Crystal, Space group, Case, Method, Remark, Result
TaSeO5, P1, electrons, HSE06 + SOC, -, Seebeck coefficient at 600 K and a carrier concentration of 1e+18 cm⁻³ -656 uV/K; Seebeck coefficient at 600 K and a carrier concentration of 1e+19 cm⁻³ -458 uV/K; Seebeck coefficient at 600 K and a carrier concentration of 1e+20 cm⁻³ -266 uV/K; Seebeck coefficient at 600 K and a carrier concentration of 1e+21 cm⁻³ -99 uV/K
Ba3SrP2N6, P-3m1, -, r²SCAN, has imaginary modes; without LO-TO splitting, ω_max(Γ) 1089 cm^-1